Simulation summary

Pd5As3 (Pnma)
functional: r²SCAN+rVV10
volumetric mass density: 9.82 g cm⁻³
energy relative to competing phases: 66 meV atom⁻¹
cohesive energy E_c: 4.24 eV/atom
DOS at the Fermi level: 0.47 per eV per atom

trigonal TiIBr (P3m1)
functional: r²SCAN+D4
ΔE_f: -1.14 eV/atom

monoclinic BaFeTe3 (P2_1/c)
functional: DFT (r2SCAN)
volume per atom: 32.8 A^3/atom

tetragonal IrV2O6 (P4_2/mnm), wavelength: 633, thickness: 10
functional: DFT (r2SCAN)
remark: only rough, in a semimetal
median-to-maximum ratio of the plasma frequencies along the three principal axes: 1